Compound & System & Method & Result \\
\hline
Si0.5Ge0.5(100)-(2×1), with one H on each dimer atom, then modified (added HF: 3.3 per nm²) & recoil ejection of SiF3 from the surface, kick along the outward normal to the group SiF3 as a whole, which has 1 Si-Ge bond to the surface and whose Si lies 1.40 Å below the highest atom, 1.22 nm² cell at 0 K, one trajectory after a recoil of 4.517 eV & r2SCAN molecular dynamics & atomic-sphere magnetic moment of the SiF3 group at t = 16.3 fs 0.00 Bohr magnetons; atomic-sphere magnetic moment of the SiF3 group at t = 34.3 fs 0.00 Bohr magnetons; atomic-sphere magnetic moment of the SiF3 group at t = 55.3 fs 0.00 Bohr magnetons; atomic-sphere magnetic moment of the SiF3 group at t = 80.8 fs 0.00 Bohr magnetons; atomic-sphere magnetic moment of the SiF3 group at t = 115.3 fs 0.32 Bohr magnetons; atomic-sphere magnetic moment of the SiF3 group at t = 164.8 fs 0.43 Bohr magnetons \\
(100) silicon substrate, originally bare with buckled dimers in a p(2×2) pattern, that has taken up 13.5 × 10¹⁴ F atoms cm⁻² & recoil ejection of SiF3 from the surface, single trajectory, recoil energy 4.865 eV, whole SiF3 group kicked along the outward surface normal, 1 Si–Si bond to the surface, group's Si atom 1.24 Å below the topmost atom, 1.18 nm² cell, 0 K & r2SCAN molecular dynamics & atomic-sphere magnetic moment of the SiF3 group at t = 16.03 fs 0.00 Bohr magnetons; atomic-sphere magnetic moment of the SiF3 group at t = 35.89 fs 0.00 Bohr magnetons; atomic-sphere magnetic moment of the SiF3 group at t = 55.22 fs 0.00 Bohr magnetons; atomic-sphere magnetic moment of the SiF3 group at t = 84.64 fs 0.00 Bohr magnetons; atomic-sphere magnetic moment of the SiF3 group at t = 130.41 fs 0.39 Bohr magnetons; atomic-sphere magnetic moment of the SiF3 group at t = 195.79 fs 0.47 Bohr magnetons \\